First-principles data

Crystal, Symmetry, System, Functional, "d_min(C–O), q = +4 [Å]", "d_min(C–O), q = +2 [Å]", "d_min(C–O), q = -2 [Å]"
zirconium orthosilicate, I4_1/amd, C interstitial (C_{i}), DFT-r2SCAN, 1.39, 1.24, 1.49